BaNiO3 [P63mc], +1% biaxial strain in the (0001) plane by PBEsol+DMFT => largest lasting moment of a d shell in the paramagnet 0.000 μB, largest instantaneous moment of a d shell 1.180 μB
Ti-Mn compound Ti3Mn [Immm, no. 71] by PBEsol+DMFT => largest lasting moment of a d shell in the paramagnet 0.135 μB, largest instantaneous moment of a d shell 1.843 μB, mass enhancement of the quasiparticles 1.199
titanium tantalum selenide (TiTaSe) [P4/nmm, no. 129] by PBEsol+DMFT => largest lasting moment of a d shell in the paramagnet 0.115 μB, largest instantaneous moment of a d shell 1.581 μB, mass enhancement of the quasiparticles 1.100
gamma-TiAl [P4/mmm, no. 123], +1.2% shear strain between [001] and [110] by PBEsol+DMFT => largest lasting moment of a d shell in the paramagnet 0.299 μB, largest instantaneous moment of a d shell 1.660 μB, mass enhancement of the quasiparticles 1.298
Y-Ru-Au compound Y3Ru2Au [P4/mmm, no. 123], +1.5% uniaxial strain along [100] by PBEsol+DMFT => largest lasting moment of a d shell in the paramagnet 0.080 μB, largest instantaneous moment of a d shell 1.452 μB, mass enhancement of the quasiparticles 1.080
tantalum vanadium molybdenum selenide (TaV2MoSe6) [R3, no. 146], at 5 GPa by PBEsol+DMFT => largest lasting moment of a d shell in the paramagnet 2.607 μB, largest instantaneous moment of a d shell 2.902 μB
Ni-Ag-Bi compound NiAgBi4 [P4/mmm, no. 123] by PBEsol+DMFT => largest lasting moment of a d shell in the paramagnet 0.064 μB, largest instantaneous moment of a d shell 0.959 μB, mass enhancement of the quasiparticles 1.131
La-Co-Al compound LaCo4Al [Cmmm, no. 65] by PBEsol+DMFT => largest lasting moment of a d shell in the paramagnet 0.768 μB, largest instantaneous moment of a d shell 1.590 μB, mass enhancement of the quasiparticles 2.363
Zr-Ti-Au compound Zr2TiAu [P4/mmm, no. 123] by PBEsol+DMFT => largest lasting moment of a d shell in the paramagnet 0.084 μB, largest instantaneous moment of a d shell 1.641 μB, mass enhancement of the quasiparticles 1.048
V2Mn3Al [Cmmm], +1.6% uniaxial strain along [100], other dimensions held by PBEsol+DMFT => largest lasting moment of a d shell in the paramagnet 1.124 μB, largest instantaneous moment of a d shell 2.322 μB, mass enhancement of the quasiparticles 2.243
cobalt gallium fluoride (CoGaF6) [R-3, no. 148] by PBEsol+DMFT => largest lasting moment of a d shell in the paramagnet 3.818 μB, largest instantaneous moment of a d shell 3.840 μB
W4V2CN [P-3m1] by PBEsol+DMFT => largest lasting moment of a d shell in the paramagnet 0.393 μB, largest instantaneous moment of a d shell 1.926 μB, mass enhancement of the quasiparticles 1.282